Simulation summary

double perovskite Ba2LuBiO6 | BEEF-vdW | relative energy E_rel (reference: R-3 structure) 6.89 meV atom⁻¹